Q: What does an independent-particle absorption spectrum (r2SCAN, shifted to r2SCAN+rVV10's gap) give for γ-InSe (R3m)?
A: The calculated absorption onset offset E_onset − Eg is 0.24 eV.

Task: estimate the an independent-particle absorption spectrum (r2SCAN, shifted to HSE06's gap) result for MgGa2SnN4 (I-42m) (gap: HSE06, wavelength: 532, thickness: 500).
Answer: calculated absorption onset offset E_onset − Eg 0.02 eV, n at 532 nm 2.49 and birefringence Δn at 532 nm 0.000

Task: estimate the an independent-particle absorption spectrum (r2SCAN, shifted to HSE06's gap) result for ZnGeO3 (Pnma).
Answer: calculated absorption onset offset E_onset − Eg 0.64 eV, birefringence Δn at 589 nm 0.009 and n at 589 nm 2.01

Q: What does an independent-particle absorption spectrum (r2SCAN, shifted to HSE06's gap) give for perovskite CaHfO3?
A: The calculated absorption onset offset E_onset − Eg is 0.13 eV, the birefringence Δn at 589 nm is 0.016 and the n at 589 nm is 1.99.

Q: What does an independent-particle absorption spectrum (r2SCAN, shifted to HSE06's gap) give for Ba3SiO5 (I4/mcm) (gap: HSE06, wavelength: 589, thickness: 500)?
A: The calculated absorption onset offset E_onset − Eg is 0.51 eV, the n at 589 nm is 1.87 and the birefringence Δn at 589 nm is 0.009.

Q: What does an independent-particle absorption spectrum (r2SCAN, shifted to HSE06's gap) give for orthorhombic MgSiN2?
A: The calculated absorption onset offset E_onset − Eg is 0.61 eV, the birefringence Δn at 589 nm is 0.021 and the n at 589 nm is 2.00.

Q: What does an independent-particle absorption spectrum (r2SCAN, shifted to HSE06's gap) give for SiSe2 (Fdd2) (gap: HSE06, wavelength: 589, thickness: 500)?
A: The calculated absorption onset offset E_onset − Eg is 0.19 eV, the n at 589 nm is 2.55 and the birefringence Δn at 589 nm is 0.095.

Q: What does an independent-particle absorption spectrum (r2SCAN+U, shifted to HSE06's gap) give for ZnMnFe4O8 (F-43m) (gap: HSE06, wavelength: 589, thickness: 500)?
A: The calculated absorption onset offset E_onset − Eg is 0.43 eV, the n at 589 nm is 2.44 and the birefringence Δn at 589 nm is 0.000.